Computed values

SnTe [No. 62], -3% (100) biaxial strain | HISS+SOC | computed E_gap: 0.0 eV; vs expt.: unstrained SnTe (rock salt): band gap 0.18 eV (300 K, direct)
WSnSSe₃ [No. 156], with the lattice vectors of TiWSSe₃ | GGA-PBEsol | computed E_gap: 0.0 eV